First-principles data

We ran HISS on a phosphorus substitutional on silicon (PSi) in ZrSiO4 [I4_1/amd] (total spin moment of 1 μB in the -2 charge state and 0 μB in the -3 charge state, with a metastable structure in the -2 charge state) (remark: it has rearranged away from the named sites; one charge is never the lowest (negative U); such values missed their lab check) and found that its relaxation energy (charge -2, from the geometry of charge -3) is 1.58 eV, its Huang Rhys factor (charge -2, from the geometry of charge -3) is 53, its effective phonon energy (charge -2, along the -2/-3 configuration coordinate) is 26 meV, its relaxation energy (charge -3, from the geometry of charge -2) is 1.80 eV, its Huang Rhys factor (charge -3, from the geometry of charge -2) is 43 and its effective phonon energy (charge -3, along the -2/-3 configuration coordinate) is 38 meV.
When a chromium substitutional on aluminum (CrAl) in AlN (net magnetization 1 μB (q = +2), 2 μB (q = +1)) is calculated with HISS (remark: such values missed their lab check), the relaxation energy (charge +2, from the geometry of charge +1) is 0.80 eV, the Huang Rhys factor (charge +2, from the geometry of charge +1) is 8.8, the effective phonon energy (charge +2, along the +2/+1 configuration coordinate) is 85 meV, the relaxation energy (charge +1, from the geometry of charge +2) is 0.84 eV, the Huang Rhys factor (charge +1, from the geometry of charge +2) is 9.4 and the effective phonon energy (charge +1, along the +2/+1 configuration coordinate) is 84 meV.
We ran HSE06 hybrid DFT on S on Si's site next to Te on Si's site in diamond cubic Si [Fd-3m] (net spin 1 μB at charge +1 and 0 μB at charge 0) (remark: depends on the cell's size; such values missed their lab check) and found that its relaxation energy (charge +1, from the geometry of charge 0) is 0.01 eV, its Huang Rhys factor (charge +1, from the geometry of charge 0) is 0.53, its effective phonon energy (charge +1, along the +1/0 configuration coordinate) is 20 meV, its relaxation energy (charge 0, from the geometry of charge +1) is 0.01 eV, its Huang Rhys factor (charge 0, from the geometry of charge +1) is 0.51 and its effective phonon energy (charge 0, along the +1/0 configuration coordinate) is 20 meV.
When a germanium substitutional on yttrium (GeY) in cubic Y2O3 (6-coordinate Y site, mean Y–O bond length 2.28 Å, spin-only moments 1 μB (charge 0) and 0 μB (charge -1)) is calculated with HISS (remark: one charge is never the lowest (negative U); such values missed their lab check), the relaxation energy (charge 0, from the geometry of charge -1) is 1.58 eV and the relaxation energy (charge -1, from the geometry of charge 0) is 1.79 eV.
When vanadium (V, which isn't a vacancy) on Si's site next to a vacancy of C in 4H-SiC [P63mc] (on the hexagonal site of C and the hexagonal site of Si, net spin 0 μB at charge -1 and 1 μB at charge -2, in a metastable form at charge -2) is calculated with r2SCAN meta-GGA (remark: such values missed their lab check), the relaxation energy (charge -1, from the geometry of charge -2) is 0.30 eV, the Huang Rhys factor (charge -1, from the geometry of charge -2) is 4.6, the effective phonon energy (charge -1, along the -1/-2 configuration coordinate) is 54 meV, the relaxation energy (charge -2, from the geometry of charge -1) is 0.28 eV, the Huang Rhys factor (charge -2, from the geometry of charge -1) is 4.4 and the effective phonon energy (charge -2, along the -1/-2 configuration coordinate) is 51 meV.
When a defect pair of an oxygen vacancy and a carbon substitutional on silicon (VO–CSi) in low quartz (SiO2) (net magnetization 1 μB (q = -1), 0 μB (q = -2)) is calculated with HISS (remark: it has rearranged away from the named sites; such values missed their lab check), the relaxation energy (charge -1, from the geometry of charge -2) is 1.39 eV, the Huang Rhys factor (charge -1, from the geometry of charge -2) is 40, the effective phonon energy (charge -1, along the -1/-2 configuration coordinate) is 28 meV, the relaxation energy (charge -2, from the geometry of charge -1) is 1.33 eV, the Huang Rhys factor (charge -2, from the geometry of charge -1) is 36 and the effective phonon energy (charge -2, along the -1/-2 configuration coordinate) is 30 meV.
When N on O's site in alpha-quartz GeO2 [P3121] (net spin 2 μB at charge +1 and 1 μB at charge 0) is calculated with r2SCAN meta-GGA (remark: the same atoms are lower as another defect; from an extrapolated curve; such values missed their lab check), the relaxation energy (charge +1, from the geometry of charge 0) is 1.03 eV and the Huang Rhys factor (charge +1, from the geometry of charge 0) is 36.
We ran HSE06 hybrid DFT on a defect pair of a nitrogen vacancy and an oxygen substitutional on nitrogen (VN–ON) in beta-Si3N4 (at N sites with 3 Si neighbors (average 1.73 Å) and 3 Si neighbors (average 1.74 Å), spin moment 1 μB in the +1 charge state and 0 μB in the 0 charge state) (remark: one charge is never the lowest (negative U); such values missed their lab check) and found that its relaxation energy (charge +1, from the geometry of charge 0) is 0.99 eV, its Huang Rhys factor (charge +1, from the geometry of charge 0) is 18, its effective phonon energy (charge +1, along the +1/0 configuration coordinate) is 47 meV, its relaxation energy (charge 0, from the geometry of charge +1) is 1.10 eV, its Huang Rhys factor (charge 0, from the geometry of charge +1) is 19 and its effective phonon energy (charge 0, along the +1/0 configuration coordinate) is 53 meV.
When a defect pair of an indium vacancy and a tin substitutional on gallium (VIn–SnGa) in InGaZnO4 [P2/m] (cation-ordered structure, In site coordinated by 6 O, average distance 2.19 Å, total magnetic moment 2 μB for q = 0 and 1 μB for q = -1) is calculated with DD-r2SCAN (remark: one charge is never the lowest (negative U); the same atoms are lower as another defect; such values missed their lab check), the relaxation energy (charge 0, from the geometry of charge -1) is 1.17 eV, the Huang Rhys factor (charge 0, from the geometry of charge -1) is 37, the effective phonon energy (charge 0, along the 0/-1 configuration coordinate) is 27 meV, the relaxation energy (charge -1, from the geometry of charge 0) is 1.29 eV, the Huang Rhys factor (charge -1, from the geometry of charge 0) is 36 and the effective phonon energy (charge -1, along the 0/-1 configuration coordinate) is 32 meV.
We ran DD-r2SCAN on an arsenic substitutional on oxygen (AsO) in monoclinic ZrO2 (O site, CN = 4 (Zr), d_avg = 2.21 Å, M = 0 μB (q = +3), 1 μB (q = +2), metastable at q = +2) (remark: it has rearranged away from the named sites; one charge is never the lowest (negative U); such values missed their lab check) and found that its relaxation energy (charge +3, from the geometry of charge +2) is 0.97 eV, its Huang Rhys factor (charge +3, from the geometry of charge +2) is 20, its effective phonon energy (charge +3, along the +3/+2 configuration coordinate) is 41 meV and its effective phonon energy (charge +2, along the +3/+2 configuration coordinate) is 38 meV.
We ran HISS on a substitutional sulfur dopant (SC) in diamond (C) (net magnetization 0 μB (q = +2), 1 μB (q = +1)) (remark: such values missed their lab check) and found that its relaxation energy (charge +2, from the geometry of charge +1) is 0.58 eV, its Huang Rhys factor (charge +2, from the geometry of charge +1) is 7.8, its effective phonon energy (charge +2, along the +2/+1 configuration coordinate) is 75 meV, its relaxation energy (charge +1, from the geometry of charge +2) is 0.46 eV, its Huang Rhys factor (charge +1, from the geometry of charge +2) is 7.1 and its effective phonon energy (charge +1, along the +2/+1 configuration coordinate) is 66 meV.
We ran DD-r2SCAN on a defect pair of a gallium vacancy and a zirconium substitutional on gallium (VGa–ZrGa) in beta-Ga2O3 (Ga sites with 4 O at avg. 1.84 Å and 6 O at avg. 2.00 Å, spin moment 1 μB for charge -1 and 0 μB for charge -2, metastable state at charges -1 and -2) (remark: one charge is never the lowest (negative U); such values missed their lab check) and found that its relaxation energy (charge -1, from the geometry of charge -2) is 1.33 eV, its Huang Rhys factor (charge -1, from the geometry of charge -2) is 31, its effective phonon energy (charge -1, along the -1/-2 configuration coordinate) is 37 meV, its relaxation energy (charge -2, from the geometry of charge -1) is 1.37 eV, its Huang Rhys factor (charge -2, from the geometry of charge -1) is 30 and its effective phonon energy (charge -2, along the -1/-2 configuration coordinate) is 41 meV.